We ran DFT (PBE) on the (001) face of cubic tellurium (Te) (#221) (thickness t = 19.2 Å) and found that its density of states within about 0.2 eV of the Fermi level is 0.622 states/eV per atom.

We ran DFT (PBE) on an Ag dopant on a Co site in orthorhombic FeCoPtNi (#47) (1 of 8 replaced) and found that its density of states within about 0.4 eV of the Fermi level is 0.750 states/eV per atom, its spin polarisation near the Fermi level is -48.00 %, its net spin moment of the cell is 43.77 μB and its largest spin moment on one atom is 2.986 μB.

We ran DFT (PBEsol) on the (100) surface of Ag2NiSn (P4/nmm) (4.2 Å film) (remark: doubtful) and found that its density of states within about 0.2 eV of the Fermi level is 0.634 states/eV per atom.

We ran DFT (PBEsol) on the (010) face of orthorhombic HfTa2C3 (#71) (thickness t = 9.0 Å) and found that its surface energy is 1.79 J/m2.